formula  system  theory  remark  ¹⁷O C_Q [MHz]
InGaZnO$_4$ in the amorphous state  O atom (bonded to 1 In and 2 Ga; 3.30 Å from the defect) at an O vacancy (charge 0; the missing O was bonded to 2 In and 1 Ga; nearest metals In at 1.9 Å, In at 1.9 Å, Ga at 3.0 Å, In at 3.1 Å and Ga at 3.5 Å)  LAK on r²SCAN geometries  such values missed their lab check; a learned potential made the glass  4.25